Simulation summary

LDA gives SnGe6C (space group P3m1) a density of states within about 0.2 eV of the Fermi level of 0.061 states/eV per atom. PW91 gives PbTiS3 (space group Pm-3m) a density of states within about 0.2 eV of the Fermi level of 0.303 states/eV per atom. WC predicts that Ti3Ni3Al2 (space group Pm) (+2% uniaxial strain along [001]) has a density of states within about 0.2 eV of the Fermi level of 0.875 states/eV per atom. WC predicts that RbTlTe2 (space group P6_3/mmc) (remark: doubtful) has a density of states within about 0.2 eV of the Fermi level of 0.314 states/eV per atom.